First-principles data

* TaNbW2B4 in Pmm2, (111) surface: RPBE adsorption energy of O by RPBE -1.096 eV